DFT results

Formula, Space group, Case, Functional, Remark, Formation energy per atom [eV atom⁻¹]
Ba3O8Rh2Sr, #164, -, r2SCAN, -, -1.9
In5La4Se13, #55, -, SevenNet-0 (machine-learned potential), -, -1.2
C8H6Cl2N2, #29, -, MS-PBEl, doubtful: it includes the strain energy of another functional's geometry, -0.1
Ga2Al2BAs5, P1, P1 order with 63% unlike pairs, HSE06, -, -0.4